Simulation summary

Within r²SCAN+rVV10, a cubic SrS(100)/cubic MgO(100) junction is found to have an ideal work of separation (W_sep) of 0.404 J/m2, a shortest distance across the interface of 2.92 Å and an interface dipole of -0.385 eV.

a monoclinic Pd7Se2(100)/cubic Pt(111) junction, coincidence cell 2 was studied in r²SCAN+rVV10, where its ideal work of separation (W_sep) equals 2.88 J/m2, its shortest distance across the interface equals 2.62 Å and its contact potential across the interface equals -0.693 eV.

Within r²SCAN+rVV10, a cubic Pt(111)/cubic V(111) junction, coincidence cell 2 is found to have an ideal work of separation (W_sep) of 6.05 J/m2, a shortest distance across the interface of 2.43 Å and a contact potential across the interface of 1.91 eV.

Within r²SCAN+rVV10, an orthorhombic SrCaSi(100)/cubic ZnTe(110) junction is found to have an ideal work of separation (W_sep) of 1.34 J/m2, a shortest distance across the interface of 2.26 Å and an interface dipole of -2.41 eV.

a cubic PbS(111)/cubic InP(111)B junction, coincidence cell 3 was studied in r²SCAN+rVV10, where its ideal work of separation (W_sep) equals 1.02 J/m2, its shortest distance across the interface equals 2.65 Å and its interface dipole equals -0.914 eV.

a hexagonal PtSn(10-10)/orthorhombic SrNbO3(100) junction was studied in r²SCAN+rVV10, where its ideal work of separation (W_sep) equals 1.65 J/m2, its shortest distance across the interface equals 3.01 Å and its contact potential across the interface equals 1.65 eV.

a monoclinic Nb2O5(001)/hexagonal AgAlO2(11-20) junction was studied in r²SCAN+rVV10, where its ideal work of separation (W_sep) equals 1.13 J/m2, its shortest distance across the interface equals 1.91 Å and its interface dipole equals 1.78 eV.

a cubic Li(100)/tetragonal WSi2(001) junction, coincidence cell 2 was studied in r²SCAN+rVV10, where its ideal work of separation (W_sep) equals 2.14 J/m2, its shortest distance across the interface equals 2.39 Å and its contact potential across the interface equals -1.51 eV.

I4/mcm Mo5Si3(100) on Fm-3m TiC(100) was studied in r²SCAN+rVV10, where its ideal work of separation (W_sep) equals 3.11 J/m2, its shortest distance across the interface equals 2.12 Å and its contact potential across the interface equals -0.330 eV.

Within r²SCAN+rVV10, P-4m2 AlInP2(100) [zincblende (110)] on Fm-3m CaSe(100) is found to have an ideal work of separation (W_sep) of 0.383 J/m2, a shortest distance across the interface of 2.97 Å and an interface dipole of 0.903 eV.

a tetragonal BaTiO3(110)/orthorhombic MoO3(100) junction was studied in r²SCAN+rVV10, where its ideal work of separation (W_sep) equals 0.339 J/m2, its shortest distance across the interface equals 2.66 Å and its interface dipole equals -0.378 eV.

a tetragonal SrWO4(101)/rhombohedral KLuS2(0001) junction, coincidence cell 2 was studied in r²SCAN+rVV10, where its ideal work of separation (W_sep) equals 0.782 J/m2, its shortest distance across the interface equals 2.53 Å and its interface dipole equals 1.63 eV.